{"compound": "ScAgBi2", "space_group": "P4/nmm", "method": "r2SCAN+rVV10", "unscreened plasma frequency [eV]": 4.64, "root-mean-square Fermi velocity [×10⁵ m/s]": 8.41, "bulk resistivity × electron mean free path [×10⁻¹⁶ Ω m²]": 21.4, "ħω_p,min [eV]": 3.25, "largest intraband plasma frequency [eV]": 5.20, "ρλ product along the best axis [×10⁻¹⁶ Ω m²]": 18.0}
{"compound": "PtAuGe3", "space_group": "C2/m", "method": "r2SCAN meta-GGA", "unscreened plasma frequency [eV]": 4.53, "root-mean-square Fermi velocity [×10⁵ m/s]": 6.45, "bulk resistivity × electron mean free path [×10⁻¹⁶ Ω m²]": 16.4, "ħω_p,min [eV]": 3.47, "largest intraband plasma frequency [eV]": 5.55, "ρλ product along the best axis [×10⁻¹⁶ Ω m²]": 11.4}
{"compound": "Y6Ir5Cu", "space_group": "Immm", "method": "r2SCAN meta-GGA", "unscreened plasma frequency [eV]": 4.19, "root-mean-square Fermi velocity [×10⁵ m/s]": 5.70, "bulk resistivity × electron mean free path [×10⁻¹⁶ Ω m²]": 16.8, "ħω_p,min [eV]": 3.58, "largest intraband plasma frequency [eV]": 4.59, "ρλ product along the best axis [×10⁻¹⁶ Ω m²]": 14.3}
{"compound": "Y2C2Te", "space_group": "C2/c", "method": "r2SCAN meta-GGA", "unscreened plasma frequency [eV]": 1.76, "root-mean-square Fermi velocity [×10⁵ m/s]": 3.53, "bulk resistivity × electron mean free path [×10⁻¹⁶ Ω m²]": 61.2, "ħω_p,min [eV]": 1.07, "largest intraband plasma frequency [eV]": 2.08, "ρλ product along the best axis [×10⁻¹⁶ Ω m²]": 45.8}
{"compound": "SrTaNbIr2", "space_group": "I-4m2", "method": "r2SCAN meta-GGA", "unscreened plasma frequency [eV]": 3.83, "root-mean-square Fermi velocity [×10⁵ m/s]": 4.71, "bulk resistivity × electron mean free path [×10⁻¹⁶ Ω m²]": 16.7, "ħω_p,min [eV]": 3.02, "largest intraband plasma frequency [eV]": 4.18, "ρλ product along the best axis [×10⁻¹⁶ Ω m²]": 14.5}
{"compound": "Zr2InSb3", "space_group": "P-4m2", "method": "r2SCAN meta-GGA", "unscreened plasma frequency [eV]": 3.71, "root-mean-square Fermi velocity [×10⁵ m/s]": 6.14, "bulk resistivity × electron mean free path [×10⁻¹⁶ Ω m²]": 23.2, "ħω_p,min [eV]": 1.86, "largest intraband plasma frequency [eV]": 4.35, "ρλ product along the best axis [×10⁻¹⁶ Ω m²]": 17.0}
{"compound": "Mo5Cr11", "space_group": "Pm", "method": "r2SCAN meta-GGA", "unscreened plasma frequency [eV]": 2.81, "root-mean-square Fermi velocity [×10⁵ m/s]": 4.27, "bulk resistivity × electron mean free path [×10⁻¹⁶ Ω m²]": 29.0, "ħω_p,min [eV]": 2.77, "largest intraband plasma frequency [eV]": 2.86, "ρλ product along the best axis [×10⁻¹⁶ Ω m²]": 28.2}
{"compound": "TaMnAl", "space_group": "Imma", "method": "r2SCAN meta-GGA", "unscreened plasma frequency [eV]": 1.94, "root-mean-square Fermi velocity [×10⁵ m/s]": 3.07, "bulk resistivity × electron mean free path [×10⁻¹⁶ Ω m²]": 42.2, "ħω_p,min [eV]": 1.79, "largest intraband plasma frequency [eV]": 2.06, "ρλ product along the best axis [×10⁻¹⁶ Ω m²]": 37.2}
{"compound": "Mn5Sb", "space_group": "Cmmm", "method": "r2SCAN meta-GGA", "unscreened plasma frequency [eV]": 3.46, "root-mean-square Fermi velocity [×10⁵ m/s]": 3.28, "bulk resistivity × electron mean free path [×10⁻¹⁶ Ω m²]": 14.7, "ħω_p,min [eV]": 2.47, "largest intraband plasma frequency [eV]": 3.92, "ρλ product along the best axis [×10⁻¹⁶ Ω m²]": 11.9}
{"compound": "Cu4Au3Al", "space_group": "P4/mmm", "method": "r2SCAN meta-GGA", "unscreened plasma frequency [eV]": 6.69, "root-mean-square Fermi velocity [×10⁵ m/s]": 9.36, "bulk resistivity × electron mean free path [×10⁻¹⁶ Ω m²]": 10.7, "ħω_p,min [eV]": 5.88, "largest intraband plasma frequency [eV]": 7.06, "ρλ product along the best axis [×10⁻¹⁶ Ω m²]": 9.71}
{"compound": "LaMgAu2Ga", "space_group": "I-4m2", "method": "r2SCAN meta-GGA", "unscreened plasma frequency [eV]": 5.10, "root-mean-square Fermi velocity [×10⁵ m/s]": 6.08, "bulk resistivity × electron mean free path [×10⁻¹⁶ Ω m²]": 11.9, "ħω_p,min [eV]": 4.33, "largest intraband plasma frequency [eV]": 5.45, "ρλ product along the best axis [×10⁻¹⁶ Ω m²]": 10.2}
{"compound": "Am5Ru2O12", "space_group": "C2/m", "method": "r2SCAN meta-GGA", "unscreened plasma frequency [eV]": 0.72, "root-mean-square Fermi velocity [×10⁵ m/s]": 0.75, "bulk resistivity × electron mean free path [×10⁻¹⁶ Ω m²]": 77.0, "ħω_p,min [eV]": 0.52, "largest intraband plasma frequency [eV]": 0.84, "ρλ product along the best axis [×10⁻¹⁶ Ω m²]": 59.9}
{"compound": "TiTaNi", "space_group": "Fmmm", "method": "r2SCAN meta-GGA", "unscreened plasma frequency [eV]": 3.45, "root-mean-square Fermi velocity [×10⁵ m/s]": 2.62, "bulk resistivity × electron mean free path [×10⁻¹⁶ Ω m²]": 11.8, "ħω_p,min [eV]": 3.31, "largest intraband plasma frequency [eV]": 3.72, "ρλ product along the best axis [×10⁻¹⁶ Ω m²]": 10.6}
{"compound": "TiPt8", "space_group": "I4/mmm", "method": "r2SCAN meta-GGA", "unscreened plasma frequency [eV]": 5.81, "root-mean-square Fermi velocity [×10⁵ m/s]": 4.52, "bulk resistivity × electron mean free path [×10⁻¹⁶ Ω m²]": 7.74, "ħω_p,min [eV]": 5.68, "largest intraband plasma frequency [eV]": 6.07, "ρλ product along the best axis [×10⁻¹⁶ Ω m²]": 7.27}
{"compound": "PdAuBi6", "space_group": "R-3", "method": "r2SCAN+rVV10", "unscreened plasma frequency [eV]": 5.32, "root-mean-square Fermi velocity [×10⁵ m/s]": 8.11, "bulk resistivity × electron mean free path [×10⁻¹⁶ Ω m²]": 15.1, "ħω_p,min [eV]": 5.21, "largest intraband plasma frequency [eV]": 5.53, "ρλ product along the best axis [×10⁻¹⁶ Ω m²]": 14.6}
{"compound": "Sc2HfZrP4", "space_group": "P2/m", "method": "r2SCAN meta-GGA", "unscreened plasma frequency [eV]": 5.06, "root-mean-square Fermi velocity [×10⁵ m/s]": 7.00, "bulk resistivity × electron mean free path [×10⁻¹⁶ Ω m²]": 14.3, "ħω_p,min [eV]": 4.90, "largest intraband plasma frequency [eV]": 5.30, "ρλ product along the best axis [×10⁻¹⁶ Ω m²]": 13.3}
{"compound": "Ni2PtSn6", "space_group": "P-31m", "method": "r2SCAN meta-GGA", "unscreened plasma frequency [eV]": 5.13, "root-mean-square Fermi velocity [×10⁵ m/s]": 6.73, "bulk resistivity × electron mean free path [×10⁻¹⁶ Ω m²]": 13.3, "ħω_p,min [eV]": 4.36, "largest intraband plasma frequency [eV]": 5.48, "ρλ product along the best axis [×10⁻¹⁶ Ω m²]": 12.2}
{"compound": "La6AgTe5", "space_group": "C2/m", "method": "r2SCAN+rVV10", "unscreened plasma frequency [eV]": 2.02, "root-mean-square Fermi velocity [×10⁵ m/s]": 2.95, "bulk resistivity × electron mean free path [×10⁻¹⁶ Ω m²]": 38.6, "ħω_p,min [eV]": 1.88, "largest intraband plasma frequency [eV]": 2.14, "ρλ product along the best axis [×10⁻¹⁶ Ω m²]": 34.1}
{"compound": "La4AgAu3", "space_group": "Pm", "method": "r2SCAN meta-GGA", "unscreened plasma frequency [eV]": 2.45, "root-mean-square Fermi velocity [×10⁵ m/s]": 3.10, "bulk resistivity × electron mean free path [×10⁻¹⁶ Ω m²]": 28.4, "ħω_p,min [eV]": 2.19, "largest intraband plasma frequency [eV]": 2.64, "ρλ product along the best axis [×10⁻¹⁶ Ω m²]": 24.2}
{"compound": "ScPd6Cu", "space_group": "Fm-3m", "method": "r2SCAN meta-GGA", "unscreened plasma frequency [eV]": 4.99, "root-mean-square Fermi velocity [×10⁵ m/s]": 4.16, "bulk resistivity × electron mean free path [×10⁻¹⁶ Ω m²]": 9.73}
{"compound": "La4Te7", "space_group": "P-42m", "method": "r2SCAN+rVV10", "unscreened plasma frequency [eV]": 3.52, "root-mean-square Fermi velocity [×10⁵ m/s]": 10.6, "bulk resistivity × electron mean free path [×10⁻¹⁶ Ω m²]": 44.7, "ħω_p,min [eV]": 0.69, "largest intraband plasma frequency [eV]": 4.28, "ρλ product along the best axis [×10⁻¹⁶ Ω m²]": 30.6}
{"compound": "Mn5Pd6Zn", "space_group": "Immm", "method": "r2SCAN meta-GGA", "unscreened plasma frequency [eV]": 2.58, "root-mean-square Fermi velocity [×10⁵ m/s]": 5.39, "bulk resistivity × electron mean free path [×10⁻¹⁶ Ω m²]": 42.5, "ħω_p,min [eV]": 2.36, "largest intraband plasma frequency [eV]": 2.95, "ρλ product along the best axis [×10⁻¹⁶ Ω m²]": 32.4}
{"compound": "La3Zn8Ga3", "space_group": "C2/m", "method": "r2SCAN meta-GGA", "unscreened plasma frequency [eV]": 3.32, "root-mean-square Fermi velocity [×10⁵ m/s]": 4.85, "bulk resistivity × electron mean free path [×10⁻¹⁶ Ω m²]": 23.6, "ħω_p,min [eV]": 2.59, "largest intraband plasma frequency [eV]": 3.75, "ρλ product along the best axis [×10⁻¹⁶ Ω m²]": 17.6}
{"compound": "Mg4Rh5Ge", "space_group": "P4/mmm", "method": "r2SCAN meta-GGA", "unscreened plasma frequency [eV]": 5.23, "root-mean-square Fermi velocity [×10⁵ m/s]": 6.83, "bulk resistivity × electron mean free path [×10⁻¹⁶ Ω m²]": 12.7, "ħω_p,min [eV]": 3.70, "largest intraband plasma frequency [eV]": 5.85, "ρλ product along the best axis [×10⁻¹⁶ Ω m²]": 10.0}